Pb$_{2}$CuSi$_{2}$O$_{7}$Cl [No. 100] by HSE06 => Young's modulus calculated with HSE06 105 GPa, modulus of elasticity in shear 41.5 GPa, B (HSE06) 75 GPa, Poisson's ratio ν (polycrystalline) 0.267
Mn2GaAl(AsO4)4 [C2] by HSE06 => Young's modulus calculated with HSE06 39 GPa, modulus of elasticity in shear 16.2 GPa, B (HSE06) 21 GPa, Poisson's ratio ν (polycrystalline) 0.194
MgNi3CoMnO7 [C2/m] by HSE06 => Young's modulus calculated with HSE06 232 GPa, shear modulus calculated with the HSE06 hybrid functional 91 GPa, B (HSE06) 172 GPa, modulus of elasticity in the stiffest direction 269 GPa
TiTa$_{3}$WB$_{5}$O$_{20}$ [No. 109] by HSE06 => Young's modulus calculated with HSE06 437 GPa, shear modulus calculated with the HSE06 hybrid functional 174 GPa, bulk modulus 299 GPa